rev-vdW-DF2 run on surface-bound HN(CH3)2 on silicon-terminated C54-TiSi2(111) (remark: this method missed its lab check on binding energies) finished: adsorption free energy in the harmonic approximation at 200 °C and 10 Pa = 0.30 eV, adsorption free energy in the harmonic approximation at 300 °C and 10 Pa = 0.55 eV, adsorption free energy in the harmonic approximation at 400 °C and 10 Pa = 0.79 eV
r²SCAN+rVV10//rev-vdW-DF2 run on cyclo[C(CHCH2)CHCHCHCHCH]* on Ru(10-15) (remark: the same calculation in rev-vdW-DF2 missed its lab check on binding energies) finished: adsorption free energy in the harmonic approximation at 200 °C and 10 Pa = -2.98 eV, adsorption free energy in the harmonic approximation at 300 °C and 10 Pa = -2.68 eV, adsorption free energy in the harmonic approximation at 400 °C and 10 Pa = -2.37 eV